Calculated properties

1. monoclinic hafnium dioxide (No. 14), interstitial B ($\mathrm{B_{i}}$), μ$_{tot}$(q = -1) = 0 μB, μ$_{tot}$(q = -2) = 1 μB: HISS (remark: one charge is never the lowest (negative U); such values missed their lab check) Franck–Condon relaxation energy in charge state -1 after a vertical transition from charge state -2 1.63 eV, mean number of phonons emitted (Huang–Rhys factor) on relaxing in charge state -1 from the charge -2 geometry 46, effective vibrational energy ħΩ of the charge -1 state along the -1/-2 configuration coordinate 31 meV, effective vibrational energy ħΩ of the charge -2 state along the -1/-2 configuration coordinate 34 meV